First-principles data

At the r2SCAN+rVV10 level, the BaTiSi3O9 (11-20) (P-6c2)/ZnAl2O4 (111) (Fd-3m) interface shows a shortest distance across of 1.63 Å.

According to r2SCAN+rVV10, the TiN (100) (Fm-3m)/HfGeO4 (001) (I4_1/a) interface has a shortest distance across of 1.94 Å and an interface dipole of -0.86 eV.

According to r2SCAN+rVV10, the MoO2 (100) (P2_1/c)/PbZrO3 (011) (Pbam) interface has a shortest distance across of 1.97 Å and an interface dipole of -0.01 eV.

According to r2SCAN+rVV10, the Ni2Si (001) (Pnma)/HfS3 (001) (P2_1/m) interface has a shortest distance across of 2.20 Å and an interface dipole of 0.10 eV.

According to r2SCAN+rVV10, the MgPd (110) (Pm-3m)/LaGaO3 (001) (Pnma) interface has a shortest distance across of 1.92 Å and an interface dipole of -0.10 eV.

According to r2SCAN+rVV10, Pm-3m FeRh(110) on Pm-3m ScF3(110) has a shortest distance across of 1.97 Å and an interface dipole of -1.68 eV.

According to r2SCAN+rVV10, Fm-3m YB12(100) on I-42d CuBSe2(101) has a shortest distance across of 2.04 Å and an interface dipole of 0.55 eV.

At the r2SCAN+rVV10 level, the Ta2Te3 (20-1) (C2/m)/Sb2Te2Se (0001) (R-3m) interface shows a shortest distance across of 3.51 Å and an interface dipole of 0.15 eV.

At the r2SCAN+rVV10 level, the Mo3Ga (100) (Pm-3n)/CdAs2O6 (10-12) (P-31m) interface shows a shortest distance across of 2.03 Å and an interface dipole of -1.20 eV.

According to r2SCAN+rVV10, the PtSn2 (110) (Fm-3m)/Na2S5 (110) (Pnma) interface has a shortest distance across of 2.42 Å and an interface dipole of 1.08 eV.

At the r2SCAN+rVV10 level, the ThTe (110) (Pm-3m)/V2Se9 (110) (C2/c) interface shows a shortest distance across of 2.69 Å and an interface dipole of -2.11 eV.

At the r2SCAN+rVV10 level, the NdTe (100) (Fm-3m)/SiO2 (001) (P4_12_12) interface shows a shortest distance across of 2.18 Å.